Computed values

Crystal & Space group & Theory & Result \\
\hline
Mg$_{3}$NiCu$_{2}$ & Cmmm, #65 & DFT-r2SCAN & plasma frequency 6.94 eV; rms Fermi velocity 8.39 ×10⁵ m/s; resistivity times mean free path 8.93 ×10⁻¹⁶ Ω m²; lowest plasma frequency 6.49 eV; highest plasma frequency 7.21 eV; resistivity times mean free path along best axis 8.52 ×10⁻¹⁶ Ω m² \\
Ba4Bi2P & C2/m & r2SCAN+rVV10 & mean Bader charge (Ba) 1.24 e; mean Bader charge (Bi) -1.55 e; mean Bader charge (P) -1.84 e \\
kojonenite (Pd$_{7}$SnTe$_{2}$) & - & DFT-r2SCAN & field gradient Vzz (Sn) -3.20 ×10²¹ V/m²; field gradient's asymmetry (Sn) 0.00; field gradient Vzz (Te) 4.49 ×10²¹ V/m²; field gradient's asymmetry (Te) 0.00 \\
Ta$_{3}$Nb$_{2}$Mo$_{2}$ & R$\bar{3}$m, #166 & DFT-r2SCAN & mean Bader basin volume (Ta) 17.5 Å³; mean Bader basin volume (Nb) 15.7 Å³; mean Bader basin volume (Mo) 18.5 Å³ \\
Fr$_{3}$ZnF$_{6}$ & Fm$\bar{3}$m, #225 & DFT-r2SCAN & energy of formation -2.56 eV/atom \\
Ta$_{2}$TeO$_{8}$ & C2/m, #12 & DFT-r2SCAN & hole mass (at 2° from a) 2.2 m_e; hole mass (along b) 5.3 m_e; hole mass (at 2° from the normal to the ab plane) 31 m_e \\
Nb$_{2}$MoCr & P4/mmm, #123 & DFT-r2SCAN & interband ε2 (0.5 eV) 58; interband ε2 (0.75 eV) 67; interband ε2 (1 eV) 59; interband ε2 (1.25 eV) 36; interband ε2 (1.5 eV) 30; interband ε2 (2 eV) 28 \\
K2TeSe4 & C2/m & r2SCAN+rVV10 shifted to the HSE06 gap & calculated onset above band gap 0.18 eV; onset of direct absorption at 10 per μm 1.98 eV; direct absorption at 589 nm 12 per μm; efficiency of an ideal solar cell 0.5 μm thick by direct absorption 25.6 % \\
Sr3In2GeSi & Imm2 & DFT-r2SCAN & permittivity at 633 nm (ε1) 9.7; permittivity at 633 nm (ε2) 13 \\
Sr$_{2}$MgAs$_{2}$ & Ibam, #72 & r2SCAN+rVV10 & shear modulus 23.2 GPa; Young's modulus 59.6 GPa; Poisson ratio 0.28; density 4.12 g/cm³; hydrostatic bulk modulus 45.4 GPa; universal anisotropy index 1.0 \\
PaS$_{2}$I & Pmmn, #59 & r2SCAN+rVV10 & electron mass (along a) 2.2 m_e; electron mass (along b) 3.4 m_e; electron mass (along c) 36 m_e \\
MgSnN & C2/m, #12 & DFT-HSE06 & calculated band gap with spin-orbit coupling 0.00 eV \\